K2ThF6 (space group P-62m), neutral F vacancy (10-fold site), 27-atom cell, from the pure elements by r2SCAN+D4 (remark: doubtful: it includes the strain energy of another functional's geometry) => formation energy E_f 6.72 eV
TiV5Pd3 (space group Fmm2, no. 42) by DFT-HSE06 => near-Fermi-level density of states (DOS, window half-width ≈ 0.4 eV) 0.912 states/eV per atom
CdAl2SnO6 (space group P-3m1, no. 164), neutral V_O (next to 3 Al), 30-site supercell, all Δμ = 0 relative to the elemental phases by DFT (LDA) => formation energy E_f 6.31 eV
ScIr2As2 (space group Fmmm, no. 69) by DFT-PBEsol => cell volume per atom 16.9 A^3/atom
LaPdAuSn2(010) surface (space group P2_1/m, no. 11), film thickness 9.2 Å by r2SCAN+D3(BJ)-ATM => near-Fermi-level density of states (DOS, window half-width ≈ 0.2 eV) 0.533 states/eV per atom
Ta4GaB (space group P4/mcc) by DFT-PBEsol => bulk modulus 225 GPa
CsK2Au2 (space group Cmc2_1, no. 36) by PET-MAD-S 1.6 (machine-learned potential) => VRH shear modulus G 5.73 GPa, Young's modulus (Voigt–Reuss–Hill average) 14.93 GPa, Poisson's ratio (Voigt–Reuss–Hill average) 0.303, polycrystalline longitudinal elastic wave velocity vl 1.979 km s⁻¹, polycrystalline transverse sound velocity 1.051 km s⁻¹, Debye temperature from elastic wave velocities 103.3 K
RhPt3Pd3 (space group R-3, no. 148) by SevenNet-0 (machine-learned potential) => lowest zone-center optical phonon frequency (negative if imaginary) 62.21 cm⁻¹
MnNiSe2O8 (space group P-3m1, no. 164) by r2SCAN+rVV10 (remark: not the ground state) => maximum site-projected spin moment 4.509 μB
Ni3Sn-type Ti3In, Ca_In, sublattice concentration 1/6 by vdW-DF2 (remark: doubtful: it includes the strain energy of another functional's geometry) => substitution energy 1.81 eV
Fe8Co2Si (space group C2/m), (100) surface, 20.6 Å film by HISS => near-Fermi-level density of states (DOS, window half-width ≈ 0.2 eV) 0.199 states/eV per atom, DOS spin polarization near EF 8.15 %, maximum site-projected spin moment 3.282 μB
Ga2PSb (space group Pmc2_1, no. 26) by DFT-HSE06 => Debye temperature from elastic wave velocities 337.6 K
TiMn2O6(10-10) surface (space group P-31m, no. 162), film thickness 8.3 Å by DFT-HSE06 (remark: not the ground state) => calculated bandgap 1.51 eV
AgCdGaTe3 (space group Cm) by DFT-r2SCAN => length of lattice vector a 14.90 angstrom, unit-cell parameter b 4.462 angstrom, unit-cell edge length c 6.462 angstrom
Sr3MgIn2 (space group P2/m, no. 10) by MACE-MPA-0 (machine-learned potential) => VRH shear modulus G 17.95 GPa, Young's modulus (Voigt–Reuss–Hill average) 43.62 GPa, Poisson's ratio (Voigt–Reuss–Hill average) 0.215, polycrystalline longitudinal elastic wave velocity vl 3.463 km s⁻¹, polycrystalline transverse sound velocity 2.087 km s⁻¹, Debye temperature from elastic wave velocities 210.7 K
V2O5 (space group P21/c), sheet, 2 layers by r2SCAN+D3(BJ) => average nearest-neighbor distance ⟨dNN⟩ 1.654 angstrom, vertical height h between the lowest and highest atoms 7.515 angstrom, mean interlayer distance 3.635 angstrom